monoclinic CaTiGeO5 (C2/c, monoclinic) was studied in HSE06, where its calculated E_g^dir equals 4.53 eV and its calculated band gap including spin-orbit coupling equals 4.48 eV.

orthorhombic Fr2TiF5 (Pmmm, orthorhombic) was studied in HSE06, where its calculated E_g^dir equals 3.17 eV and its calculated band gap including spin-orbit coupling equals 3.15 eV.